Calculated properties

Q: What does G₀W₀@r2SCAN, before the exciton give for MgGa2SiP4 in #82?
A: The calculated G0W0 band gap without excitonic effects is 2.27 eV.